Q: What does PET-OMAD-S (machine-learned potential) give for a hcp elemental tin(10-11) slab (10.2 Å film)?
A: The surface energy σ is 0.38 J m⁻².
Experiment gives Sn (I41/amd) a mean surface energy of 0.673 J/m² (at melting point, in vacuum, zero creep).

Q: What does r²SCAN give for Ir substituting for V in A15 V3Pd (Pm-3n) (1 in 24)?
A: The unit-cell parameter a is 4.781 Å, the mean dopant–neighbour distance over the 14 closest atoms is 2.783 Å and the volumetric strain based on volume per atom is 0.037 %.

Task: estimate the HSE06 result for ordered AlAs0.25Sb0.75 (#156).
Answer: theoretical direct gap Eg,dir 0.941 eV and orientationally averaged effective hole mass (harmonic average) 0.243 m₀

Task: estimate the HSE06 result for the (100) surface of SrYGa4 (I-4m2) (4.2 Å film).
Answer: work function 3.29 eV

Q: What does HSE12 give for In6Ga2TeSe7 (Cm)?
A: The theoretical direct gap Eg,dir is 1.504 eV.

Q: What does vdW-DF give for a MoIr4Cu3Al4(1 0 0) slab (#5) (8.1 Å film) (remark: doubtful: it includes the strain energy of another functional's geometry)?
A: The surface energy σ is 1.94 J m⁻².

Q: What does HSE06 give for Ba2Ti5O9 (#123)?
A: The average DOS within approximately ±0.4 eV of the Fermi level is 0.244 states/eV per atom.

Task: estimate the r²SCAN result for gallium at the aluminum position in Ba2ZnAl (#160) (1 in 7).
Answer: unit-cell parameter a 4.547 Å, unit-cell parameter c 27.48 Å, mean dopant–neighbour distance over the 3 closest atoms 2.620 Å and volumetric strain based on volume per atom -0.392 %